Computed values

Q: What does DD-PBE0 on HSE06 geometries give for a La–H defect pair (La_Hf–H_i) in ferroelectric orthorhombic hafnium dioxide (+1 charge state, S = 1/2, symmetry close to C1) (remark: a lower, rearranged state exists; the electron may be partly the host's own)?
A: The net unpaired spin on all hydrogen atoms combined is 0.00 electrons, the net unpaired spin on all hafnium atoms combined is -0.02 electrons, the net unpaired spin on all lanthanum atoms combined is 0.03 electrons and the net unpaired spin on all oxygen atoms combined is 0.99 electrons.